Computed values

According to rVV10, COSe (space group R3m) (P = 4 GPa) has a direction-averaged hole mass mh (harmonic mean) of 1.557 m_e.